Formula & Space group & Method & Colour parameter L* & CIE a* & CIELAB b* (+ yellow, − blue) & CIE 1976 a,b chroma \\
\hline
TiCo$_{2}$Ga$_{5}$ & I4/mmm, no. 139 & DFT (r2SCAN) & 79 & -2 & 5 & 5 \\
Sr5Cd2Sb5F & Cmcm & r2SCAN+rVV10 & 68 & 2 & -5 & 6 \\